DFT results

- atomic O adsorbed on Mo(110) precovered with 8.9 C per nm², 1.12 nm² cell: optB88-vdW//rev-vdW-DF2 (remark: the same calculation in rev-vdW-DF2 missed its lab check on clean surfaces; the surface itself rearranges; the layer has a lower arrangement that the search missed; may include a further rebuilding of the surface) ΔE_f [H2O(g)/H2(g) reference] -2.23 eV, change in adsorbate binding energy from the clean surface (positive = weakened, negative = strengthened) -0.32 eV